Computed values

[rMS-RPBEl] In3AlN3As (space group P3m1), fixed In3AlN3P cell: density of states within about 0.2 eV of the Fermi energy = 0.132 states/eV per atom
[HSE] Ge3Si3N8 (space group R3), under uniaxial strain of +3% in the [0001] direction: avg. transverse strain ε_T = -0.567 %
[r²SCAN] RbGeO (space group I4/mmm), 2 GPa: lattice constant a = 3.895 angstrom, c = 19.26 angstrom, ρ = 3.957 g/cc, mean nearest-neighbor separation = 2.108 angstrom, d_min(Ge–first shell) = 1.765 angstrom, distance from germanium to the furthest atom in its first coordination sphere = 1.765 angstrom
[LDA] ruthenium boride (RuB) (space group P-6m2), 4.5 GPa: density of states within about 0.2 eV of the Fermi energy = 0.259 states/eV per atom, avg. Fermi velocity v_F = 6.944 10⁵ m/s
[r²SCAN] Ta-Ir-Ti compound Ta3Ir4Ti (space group P4/mmm): ρ = 18.04 g/cc, mean nearest-neighbor separation = 2.750 angstrom, lattice constant a = 2.887 angstrom, c = 15.01 angstrom, average distance from the Ti site to its 12 nearest neighbors = 2.737 angstrom
[OFR2] TaSnSi6C4Ge4 (space group Amm2): density of states within about 0.4 eV of the Fermi energy = 0.296 states/eV per atom
[GGA-PBEsol] chromium telluride (Cr2Te) (space group Cmcm) (remark: doubtful): magnetization M = 0.05 Bohr magnetons per atom
[r2SCAN+D3(BJ)] HfZrI4Cl2 (space group C2): reflectance (589 nm) = 10.91 %, real refractive index (589 nm) = 1.984, absorption index k at 589 nm = 0.064, real refractive index (193 nm) = 2.107, absorption index k at 193 nm = 0.917
[BEEF-vdW] Ta-Mo-Os compound Ta2MoOs (space group Fm-3m), (111)-plane biaxial strain: +3%: density of states within about 0.2 eV of the Fermi energy = 0.262 states/eV per atom, avg. Fermi velocity v_F = 4.646 10⁵ m/s, elastic strain energy = 38.43 meV atom⁻¹, ⟨σ_∥⟩ (tension positive) = 12.17 GPa
[PBEsol+SOC] Co3Pt2Pd2Ni (space group P-4m2): density of states within about 0.2 eV of the Fermi energy = 1.345 states/eV per atom, largest on-site spin moment = 1.915 Bohr magnetons, magnitude of the largest atomic orbital magnetic moment = 0.112 Bohr magnetons
[r2SCAN+rVV10] iridium palladium germanide (IrPd2Ge4) (space group P-1): density of states within about 0.2 eV of the Fermi energy = 0.301 states/eV per atom
[r²SCAN] PbZn4Se2Te3 (space group I-4m2): formation energy = -0.55 eV atom⁻¹
[optB88-vdW] Cs-Cd-Pb compound Cs2CdPb (space group Cmcm): Debye temperature Θ_D from the average sound velocity = 96.16 K
[MVS] SnZn5Se2Te4 (space group P3m1): electron effective mass m* = 0.85 m_e
[PBEsol+DMFT] Ni-Ag-Cu compound NiAg2Cu4 (space group R3m): maximum long-time d-shell magnetic moment in the paramagnetic phase = 0.323 Bohr magnetons, largest instantaneous d-shell moment m_inst = 1.011 Bohr magnetons, quasiparticle mass enhancement = 1.679
[GGA-PBEsol] calcium cadmium phosphide (CaCd2P2) (space group P-3m1), (0001)-plane biaxial strain: -2%: lattice constant a = 4.167 angstrom, c = 7.030 angstrom, ρ = 5.134 g/cc, mean nearest-neighbor separation = 2.639 angstrom, d_min(Cd–first shell) = 2.566 angstrom, distance from cadmium to the furthest atom in its first coordination sphere = 3.068 angstrom; vs experimental value: unstrained CaCd2P2 (CaAl2Si2 type, P-3m1): a = 4.277, c = 7.031 Å (X-ray diffraction), density 4.87 g/cm³ (X-ray density, X-ray diffraction)
[GGA-PBEsol] mercury zinc antimonide (Hg2ZnSb2) (space group P3m1): elastic stiffness coefficient c33 = 78.51 GPa, elastic stiffness coefficient c44 = 16.13 GPa, Poisson's ratio from the Hill-averaged bulk and shear moduli = 0.401, longitudinal wave velocity of the polycrystalline aggregate = 2.704 km/s, v_t (polycrystal) = 1.098 km/s, Debye temperature Θ_D from the average sound velocity = 126.4 K
[WC] Mn-Fe-Pt-Ni compound MnFe4Pt3Ni4 (space group Pmmm): calculated band gap E_g = 0.00 eV
[r2SCAN+rVV10] V-Ta compound V5Ta (space group P-62m): density of states within about 0.2 eV of the Fermi energy = 1.529 states/eV per atom
[SevenNet-l3i5 (machine-learned potential)] Cs2LiFeCl6 (space group Fm-3m) (remark: not the ground state): frequency of the lowest Γ-point optical mode (negative values denote imaginary frequencies) = 50.01 cm⁻¹
[LDA] Hf-Ni-Zn compound HfNi2Zn (space group P4/mmm): B_0 = 192 GPa
[HSE06+D3] C4Br4S3 (space group P-1), +1.5% biaxial strain in the (010) plane (remark: doubtful): hole effective mass (harmonic mean over directions) = 3.311 m_e
[GGA-PBEsol] magnesium titanium boride (MgTi2B6) (space group P6/mmm): density of states within about 0.2 eV of the Fermi energy = 0.202 states/eV per atom, Hill shear modulus = 220.3 GPa, Young's modulus E in the Hill approximation = 498.0 GPa, elastic stiffness coefficient c11 = 591.3 GPa, elastic stiffness coefficient c12 = 74.91 GPa, elastic stiffness coefficient c13 = 73.77 GPa
[LDA] GeBi2Te4 (space group R3m), R3m-type order, 20% pairs of dissimilar atoms (remark: doubtful: it includes the strain energy of another functional's geometry): relative energy vs. the R-3m ordering with 40% heteroatomic pairs = 15.02 meV atom⁻¹